Within ωB97M-V//ωB97X-D3(BJ), gaseous Ge(OH)(dmamp) (name: (1-dimethylamino-2-methyl-2-propoxo)(hydroxo)germanium) (remark: not checked against measurements; the ion is at best metastable) is found to have a vertical electron detachment energy of the rearranged anion of 0.54 eV.
Within hybrid DFT (HSE06), the point defect Ti_La in hexagonal La2O3 in No. 164 (remark: less sure for a partly filled d or f shell; r2SCAN misplaces the host's 4f levels; a charge may not be stable; an unsure finite-size correction; the host's gap may be too narrow; this method missed its lab check) is found to have a (−4/−5) thermodynamic transition level above the valence band edge of 5.23 eV and a (−4/−5) thermodynamic transition level below the conduction band edge of 0.05 eV.
Within HISS, an O vacancy with added 2 H near the interface of nitrided SiO2 on the polar faces of 4H-SiC (0.9 Å into the amorphous SiO2 from interface 1, the Si face, (0001), of 4H-SiC against nitrided SiO2) (remark: one site in one model; not checked against measurements) is found to have a passivation reaction energy referenced to H2 molecules, with the Fermi level at midgap of 4H-SiC (negative = exothermic) of -1.37 eV.
Within hybrid DFT (HSE06), interstitial P in zinc-blende GaP in F-43m (charge 0, spin 1/2, about Cs symmetry, nucleus: P with 4 Ga at 2.32 to 2.36 Å, 3.79 Å from the atom with the most spin, mean of 2 alike) (remark: the isotropic part lacks core polarization) is found to have a ³¹P isotropic hyperfine interaction a_iso of 46.4 MHz and a b(³¹P) (A∥ = a + 2b) of 5.67 MHz.
Mo substituting for Si at the coincidence interface of tetragonal MoSi2(110) with Si-terminated 3C-SiC(111) (most favourable site, a single antisite atom per 0.71 nm², 4:9 in-plane cell ratio, misoriented by 0.1°, SiC strained -2%/-2.3%) was studied in DFT (r2SCAN) (remark: an idealized interface, with no sites tried inside the SiC), where its r_min(Mo-C), measured from the antisite atom equals 2.31 Å, its r_min(Mo-Si), measured from the antisite atom equals 2.52 Å, its shortest Mo-Mo bond length at the antisite atom equals 2.66 Å, its Bader charge of the antisite Mo atom equals 0.48 e, its Hirshfeld local moment of the Mo antisite equals 0.00 Bohr magnetons and its Voronoi atomic volume of the antisite Mo atom equals 14.2 Å³.
An In atom (neighbours O at 2.07, 2.12, 2.17, 2.19 and 2.20 Å; nearest metal In at 3.19 Å; 3.43 Å from the defect) at an O vacancy (charge +1; the missing O was bonded to 4 In; nearest metals In at 2.0 Å, In at 2.2 Å, In at 2.3 Å, In at 2.7 Å and In at 3.4 Å) in amorphous In2O3 was studied in HSE06 on r2SCAN geometries (remark: not checked against measurements; a learned potential made the glass; it may ionize in a larger cell; this method's Ga and In couplings were 30 to 70% too small in two measured radicals; the isotropic part lacks core polarization; this form is never the stable one in HSE06), where its A_iso(¹¹⁵In) equals 128 MHz, its weakest principal hyperfine coupling to the indium-115 nucleus equals 127 MHz, its middle eigenvalue of the In-115 hyperfine matrix (ordered by magnitude) equals 128 MHz and its strongest principal hyperfine coupling to the indium-115 nucleus equals 130 MHz.
CH4/porous graphene (one molecule, free-standing sheet, one C6 ring removed, 6 rim atoms with one H each) was studied in HSE06-D3(BJ) on r2SCAN+rVV10 geometries (remark: r2SCAN+rVV10 missed its lab check on the few such cases measured; partly strain, at r2SCAN+rVV10's lattice constant), where its energy at the translocation transition state relative to the isolated gas species and membrane equals 2.82 eV and its energy barrier Eb for crossing the membrane from the physisorption well equals 2.99 eV.
Within CCSD(T)//ωB97X-D3(BJ), the dissociative attachment process e + CH2Br2 → Br + CH2Br⁻ in the gas phase (remark: not checked against measurements) is found to have a thermochemical threshold Eth(0 K) of 1.81 eV.
the gas-phase dissociative ionization e⁻ + EtNH2 → CH3CHNH2⁺ + H + 2 e⁻ (parent molecule: ethylamine) was studied in B2GP-PLYP-D3(BJ)//ωB97X-D3(BJ) (remark: this method's mean absolute error is over its lab check's limit), where its thermochemical threshold Eth(0 K) equals 9.43 eV.
Within ωB97M-V//ωB97X-D3(BJ), the gas-phase dissociation Ga(CH2tBu)Cl2 → GaCl2 + CH2tBu (remark: not checked against measurements) is found to have a bond dissociation energy (BDE) at 0 K of 3.16 eV.
gaseous SnCl2⁻ (doublet, anion of: tin dichloride) was studied in ωB97X-D3(BJ), where its harmonic vibrational wavenumber (mode 1 of 3, in increasing order) equals 99 1/cm, its harmonic vibrational wavenumber (mode 2 of 3, in increasing order) equals 267 1/cm and its harmonic vibrational wavenumber (mode 3 of 3, in increasing order) equals 290 1/cm.
An ordered monolayer of the thiol C12H10S (R-SH → RS* + ½ H2, R = biphenyl-4-yl) on bare Ag(111) (4.63 molecules per nm², 2 per cell) was studied in rev-vdW-DF2 (remark: this kind of calculation missed its lab check; without the metal adatoms that real thiolates bind; such changes were mostly too negative), where its work function change upon coating equals -0.71 eV.
Within r2SCAN+rVV10//rev-vdW-DF2, the surface reaction AlH(CH3)2Br* + TiBr3* → Al(CH3)2Br* + TiHBr3* on the Al-terminated γ-TiAl(110) surface (remark: the same calculation in rev-vdW-DF2 missed its lab check; a bond is so stretched that an adsorbate may be little more than its pieces; the energy of spin polarization is rev-vdW-DF2's; close to its periodic image, so may depend on the cell's size; the barrier may be far too high, as the path may not begin at the reactant's lowest pose; only an estimate, as no saddle converged; the slab's lower magnetic state isn't used) is found to have a transition-state energy relative to the separately adsorbed reactants of 0.51 eV.
Ge on Si's site next to P on Si's site in alpha-quartz SiO2 in P3221 (charge 0, spin 1/2, about C1 symmetry, nucleus: Si with 4 O at 1.60 to 1.62 Å, 3.19 Å from the atom with the most spin) was studied in r2SCAN on HSE06 geometries (remark: this charge is never the stable one), where its spin density integrated over the atom's Voronoi cell equals 0.007 electrons.
Pb on Si's site in diamond cubic Si in Fd-3m (neutral, 1e20 defects/cm³) was studied in r2SCAN + T-matrix and Boltzmann transport (remark: this method missed its lab check), where its average phonon-defect scattering rate at 1 THz due to the mass difference only equals 1.5 ns⁻¹, its average phonon-defect scattering rate at 1.5 THz due to the mass difference only equals 15 ns⁻¹, its average phonon-defect scattering rate at 2 THz due to the mass difference only equals 200 ns⁻¹, its average phonon-defect scattering rate at 3 THz due to the mass difference only equals 140 ns⁻¹, its average phonon-defect scattering rate at 4 THz due to the mass difference only equals 75 ns⁻¹ and its average phonon-defect scattering rate at 6 THz due to the mass difference only equals 75 ns⁻¹.
the gas-phase dissociation CoCp(CO)(N2)⁺ → CoCp(N2) + CO⁺ was studied in ωB97M-V//ωB97X-D3(BJ) (remark: not checked against measurements; the double hybrid and the other functionals disagree), where its dissociation energy at 0 K equals 8.66 eV.
Within DFT (r2SCAN), a Ga atom (bonded to 4 O; 3.40 Å from the defect) at interstitial H (charge +1; as a hydroxyl; nearest metals Zn at 2.5 Å, Zn at 2.5 Å, Zn at 2.5 Å, In at 2.6 Å and Zn at 3.1 Å) in amorphous In-Ga-Zn-O (In:Ga:Zn = 1:3:6) (remark: not checked against measurements; a learned potential made the glass; without the cell's charged background, about 0.2 eV higher per unit of positive charge; with the core hole its sign may differ) is found to have an initial-state contribution to the Ga 1s binding energy shift from the average over Ga atoms in the defect-free film of -0.07 eV and a Ga 1s binding energy shift in the initial-state approximation, relative to the same atom without the defect of 0.04 eV.
Within PBEsol + Boltzmann transport with a constant relaxation time, cubic Ca in No. 229 (structure optimized with r2SCAN) (remark: the same calculation in r2SCAN missed its lab check on Hall coefficients for a constant mean free path; the lattice has imaginary phonons at 295 K in one or more functionals) is found to have a 295 K ordinary Hall coeff. (low field, − for electrons, + for holes) of 1.94 ×10⁻¹⁰ m³/C.
one Cu adatom on free-standing monolayer 1H-MoS2 with a 21.8° pentagon/heptagon tilt grain boundary (Mo-Mo bonded) (at the top of the penetration barrier) was studied in r2SCAN+rVV10, where its sheet distortion energy (E_dist) equals 1.08 eV.
gaseous Ta(NtBu)H3 (name: (tert-butylimido)trihydridotantalum) was studied in ωB97M-V//ωB97X-D3(BJ), where its energy of the optimised, rearranged cation relative to the vertically ionised molecule equals -1.66 eV and its ΔE_relax (anion, neutral geometry → anion geometry) equals -0.21 eV.
Within DD-RSH-CAM, interstitial Fe in InAl7N8 in Cm (an ordered alloy) (remark: a lower state may be missing; this method missed its lab check on levels) is found to have an E_ZPL (hole capture, initial charge +1) of 3.01 eV, a lattice relaxation energy for hole capture by the +1 charge state of 0.62 eV, an emission maximum assuming radiative hole capture by a center of charge +1 of 2.39 eV and a full width at half maximum of the emission band at room temperature for hole capture at charge +1 of 0.62 eV.
Within DFT (r2SCAN), a Ga atom (neighbours O at 1.86, 1.86 and 1.89 Å; nearest metal Zn at 3.18 Å; 1.78 Å from the defect) with the most spin in its sphere at an O vacancy (charge +1; the missing O was bonded to 2 In and 1 Ga; nearest metals Ga at 1.8 Å, In at 2.4 Å, In at 3.0 Å, Zn at 3.1 Å and In at 3.4 Å) in low-density amorphous InGaZnO4 (5.53 g/cm³) (remark: not checked against measurements; a learned potential made the glass; it may ionize in a larger cell; this method's Ga and In couplings were 30 to 70% too small in two measured radicals; the isotropic part lacks core polarization; this form is never the stable one in HSE06) is found to have an isotropic average Tr(A)/3 of the ⁶⁹Ga hyperfine tensor of 2323 MHz, a ⁶⁹Ga hyperfine tensor principal component with the smallest absolute value of 2261 MHz, a principal ⁶⁹Ga HFCC (middle in magnitude) of 2264 MHz and a principal ⁶⁹Ga hyperfine coupling constant of largest magnitude of 2446 MHz.
an adlayer of CO on Ir(111) (1.03 nm² cell) was studied in rev-vdW-DF2, where its average adsorption energy per adsorbate at a coverage of 13.6 nm⁻² (negative if bound) equals -1.65 eV and its average adsorption energy per adsorbate at a coverage of 15.5 nm⁻² (negative if bound) equals -1.50 eV.
gaseous GeH2Cl⁻ (singlet, anion of: chlorogermyl radical) was studied in ωB97X-D3(BJ), where its zero point energy (ZPE) equals 0.382 eV.